Computed values

At the r2SCAN level, orthorhombic LiEuO2 (Pnma) shows an elastic constant C11 of 159 GPa, an elastic constant C12 of 64.2 GPa, an elastic constant C13 of 96.7 GPa, an elastic constant C22 of 213 GPa, an elastic constant C23 of 61.0 GPa and an elastic constant C33 of 173 GPa.

At the r2SCAN+rVV10 level, CrGeSe3 (P21/m) shows an elastic constant C44 of 6.9 GPa, an elastic constant C55 of 13.0 GPa, an elastic constant C66 of 47.9 GPa, an elastic constant C15 of 0.0 GPa, an elastic constant C25 of 0.4 GPa and an elastic constant C35 of -0.2 GPa.

According to r2SCAN+rVV10, monoclinic NiTeSe4 (C2/m) has an elastic constant C11 of 41.1 GPa, an elastic constant C12 of 23.7 GPa, an elastic constant C13 of 33.8 GPa, an elastic constant C22 of 110 GPa, an elastic constant C23 of 27.9 GPa and an elastic constant C33 of 73.6 GPa.

According to r2SCAN, hexagonal La6NiGa2 (P-62m) has an elastic constant C11 of 62.9 GPa, an elastic constant C12 of 29.2 GPa, an elastic constant C13 of 36.9 GPa, an elastic constant C33 of 44.3 GPa and an elastic constant C44 of 18.6 GPa.

At the r2SCAN level, monoclinic CuGeO3 (P21/c) shows an elastic constant C11 of 261 GPa, an elastic constant C12 of 114 GPa, an elastic constant C13 of 139 GPa, an elastic constant C22 of 282 GPa, an elastic constant C23 of 142 GPa and an elastic constant C33 of 326 GPa.

At the r2SCAN level, gamma-TiH (P42/mmc) shows an elastic constant C11 of 239 GPa, an elastic constant C12 of 61.3 GPa, an elastic constant C13 of 98.4 GPa, an elastic constant C33 of 242 GPa, an elastic constant C44 of 71.9 GPa and an elastic constant C66 of 7.7 GPa.

According to r2SCAN+rVV10, orthorhombic NbS2 (Cmcm) has an elastic constant C44 of 13.0 GPa, an elastic constant C55 of 13.2 GPa and an elastic constant C66 of 64.3 GPa.

At the r2SCAN level, trigonal Hf3TiSb2P2 (P3m1) shows an elastic constant C11 of 191 GPa, an elastic constant C12 of 79.2 GPa, an elastic constant C13 of 95.0 GPa, an elastic constant C33 of 215 GPa, an elastic constant C44 of 117 GPa and an elastic constant C14 of 4.5 GPa.